Simulation summary

Task: estimate the r2SCAN result for Zr4WSi5 [R-3m] (at 4 GPa).
Answer: average volume per atom 18.3 Å³ per atom